ordered GeS0.375Se0.375Te0.25 (Cm, no. 8) / LDA / me* 0.24 mₑ